Simulation summary

DFT-PBEsol gives YTh3P8 (space group Pm) a ρ<sub>calc</sub> of 7.001 g cm⁻³, a mean nearest-neighbour distance of 2.726 angstrom, a lattice parameter a of 6.885 angstrom, a lattice constant b of 3.765 angstrom, a c-axis length of 9.450 angstrom and a conventional unit-cell parameter β of 90.39 degrees.
DFT (r2SCAN) gives orthorhombic tantalum niobium tungsten oxide Ta<sub>2</sub>NbWO<sub>8</sub> (space group Pmmm) a ρ<sub>calc</sub> of 9.132 g cm⁻³, a mean nearest-neighbour distance of 2.000 angstrom, a lattice parameter a of 2.825 angstrom, a lattice constant b of 7.019 angstrom, a c-axis length of 7.030 angstrom and an average bond length from Nb to its 6 closest atoms of 2.064 angstrom.
DFT-PBEsol gives Ca3CdN2I2 (space group Cmm2) a ρ<sub>calc</sub> of 3.841 g cm⁻³, a mean nearest-neighbour distance of 2.424 angstrom, a lattice parameter a of 7.880 angstrom, a lattice constant b of 7.981 angstrom, a c-axis length of 7.074 angstrom and an average bond length from Ca to its 2 closest atoms of 2.309 angstrom.
DFT-PBEsol gives monoclinic PtSeS (space group P2<sub>1</sub>/c) a ρ<sub>calc</sub> of 7.858 g cm⁻³, a mean nearest-neighbour distance of 2.291 angstrom, a lattice parameter a of 5.640 angstrom, a lattice constant b of 8.293 angstrom, a c-axis length of 5.532 angstrom and a conventional unit-cell parameter β of 90.88 degrees.
DFT-PBEsol gives Sc4Al3GaO12 (space group R3) a ρ<sub>calc</sub> of 4.248 g cm⁻³, a mean nearest-neighbour distance of 1.955 angstrom, a lattice parameter a of 5.088 angstrom, a c-axis length of 27.32 angstrom, an average bond length from Ga to its 6 closest atoms of 2.028 angstrom and an average bond length from Al to its 6 closest atoms of 1.952 angstrom.
DFT-PBEsol gives hexagonal intermetallic Zr<sub>3</sub>Zn (space group P6<sub>3</sub>/mmc) a ρ<sub>calc</sub> of 7.086 g cm⁻³, a mean nearest-neighbour distance of 2.962 angstrom, a lattice parameter a of 6.072 angstrom, a c-axis length of 4.977 angstrom, an average bond length from Zr to its 12 closest atoms of 3.045 angstrom and an average bond length from Zn to its 12 closest atoms of 3.025 angstrom.
DFT-PBE predicts that triclinic sodium lithium copper oxide NaLiCu<sub>2</sub>O<sub>4</sub> (space group P-1) has a ρ<sub>calc</sub> of 4.146 g cm⁻³, a mean nearest-neighbour distance of 1.950 angstrom, a lattice parameter a of 3.442 angstrom, a lattice constant b of 5.184 angstrom, a c-axis length of 5.301 angstrom and an average bond length from Na to its 6 closest atoms of 2.329 angstrom.
DFT-PBEsol predicts that monoclinic Te<sub>2</sub>TiO<sub>6</sub> (space group P2<sub>1</sub>/c) has a ρ<sub>calc</sub> of 4.567 g cm⁻³, a mean nearest-neighbour distance of 1.902 angstrom, a lattice parameter a of 5.375 angstrom, a lattice constant b of 6.874 angstrom, a c-axis length of 9.438 angstrom and a conventional unit-cell parameter β of 123.7 degrees.
DFT (r2SCAN) predicts that tetragonal strontium zirconium titanium oxide Sr<sub>2</sub>ZrTiO<sub>6</sub> (space group I4/m) has a ρ<sub>calc</sub> of 5.281 g cm⁻³, a mean nearest-neighbour distance of 2.107 angstrom, a lattice parameter a of 5.643 angstrom, a c-axis length of 8.104 angstrom, an average bond length from Ti to its 6 closest atoms of 1.965 angstrom and an average bond length from Zr to its 6 closest atoms of 2.084 angstrom.
PBE+D3(BJ) predicts that monoclinic WMo<sub>3</sub>Se<sub>4</sub>S<sub>2</sub>Te<sub>2</sub> (space group Pm) has a ρ<sub>calc</sub> of 7.490 g cm⁻³, a mean nearest-neighbour distance of 2.497 angstrom, a lattice parameter a of 5.689 angstrom, a lattice constant b of 3.299 angstrom, a c-axis length of 13.08 angstrom and a conventional unit-cell parameter β of 90.64 degrees.
DFT-PBEsol gives cubic lithium tantalum niobium oxide Li<sub>2</sub>TaNbO<sub>6</sub> (space group Fm-3m) a ρ<sub>calc</sub> of 5.257 g cm⁻³, a mean nearest-neighbour distance of 2.125 angstrom, a lattice parameter a of 7.856 angstrom and an average bond length from Li to its 12 closest atoms of 2.777 angstrom.
DFT-PBEsol predicts that cubic ordered Ba<sub>0.75</sub>Sr<sub>0.25</sub> (space group Fm-3m) has a ρ<sub>calc</sub> of 3.670 g cm⁻³, a mean nearest-neighbour distance of 4.187 angstrom, a lattice parameter a of 9.670 angstrom, an average bond length from Sr to its 8 closest atoms of 4.187 angstrom and an average bond length from Ba to its 8 closest atoms of 4.187 angstrom.